Simulation summary

r2SCAN predicts that orthorhombic Ni$_{4}$Ru$_{4}$WMo in Amm2, No. 38 has a mean distance from W to its 12 nearest neighbours of 2.670 Å.
r2SCAN gives monoclinic Rh$_{8}$WV$_{3}$ in C2/m, No. 12 a mean distance from W to its 12 nearest neighbours of 2.663 Å and a mean distance from V to its 12 nearest neighbours of 2.650 Å.